Calculated properties

EAM (force field) gives Zr4CuPd3Al4 in P2/m a transverse speed of sound in a polycrystal of 2.329 km/s and an elastic Debye temperature of 299.9 K.
r²SCAN predicts that Li₂ZnGeTe₂Se₂ in P1 (remark: without LO-TO splitting) has a top optical phonon of 357 cm⁻¹.
GGA-PBEsol predicts that MgAg₂SnS₄ in P4̄2m has an elastic constant C13 of 54.63 GPa, an elastic constant C33 of 74.58 GPa, an elastic constant C44 of 22.15 GPa, a Poisson's ratio (Hill average) of 0.382, a longitudinal speed of sound in a polycrystal of 4.337 km/s and a transverse speed of sound in a polycrystal of 1.893 km/s.
GGA-PBEsol gives CaTiIrIn in F4̄3m a bulk modulus of 124 GPa.
SCAN+rVV10 gives 3R graphite (carbon) (uniaxial strain ∥ [112̄0]: -2%) an energy relative to the unstrained cell of 12.52 meV/atom and a uniaxial stress, positive in tension of -22.87 GPa.
GGA-PBEsol gives KNaAg2C4N4 in P2/m (at 8 GPa) a lattice constant a of 6.113 Å, a lattice constant b of 3.232 Å, a lattice constant c of 8.496 Å, a density of 3.804 g/cm³, a mean distance to the nearest neighbour of 1.520 Å and a shortest distance from Ag to its first shell of neighbours of 2.004 Å.
GGA-PBEsol gives ordered Cd₀.₅Hg₀.₅S₀.₂₅Te₀.₇₅ in P3m1 an elastic constant C44 of 11.26 GPa, a Poisson's ratio (Hill average) of 0.365, a longitudinal speed of sound in a polycrystal of 3.004 km/s, a transverse speed of sound in a polycrystal of 1.384 km/s and an elastic Debye temperature of 146.3 K.
LDA (VWN) gives LaPtAuIn in R3m a density of states within about 0.2 eV of the Fermi level of 0.569 states/eV per atom and a mean Fermi velocity of 5.749 10⁵ m/s.
HSE gives Pt4Sb in I4/m a density of states within about 0.2 eV of the Fermi level of 0.461 states/eV per atom.
HSEsol predicts that KLaHgBr₆ in P312 (at p = 1 GPa) (remark: without LO-TO splitting) has a top optical phonon of 172 cm⁻¹.
ωB97X gives ordered Mg₀.₄Cd₀.₄Hg₀.₂Te in Imm2 (+0.8% isotropic strain within the (100) plane) (remark: doubtful: the k-mesh, or the interpolation on it, may be too coarse) a calculated smallest direct gap of 6.260 eV.
r²SCAN gives RuIrGe₂ in P4/mmm (constrained to the RuNiGe₂ lattice) a resistivity times mean free path, ρλ (in the basal plane) of 8.155 10⁻¹⁶ Ω m² and a resistivity times mean free path, ρλ (along c) of 9.544 10⁻¹⁶ Ω m².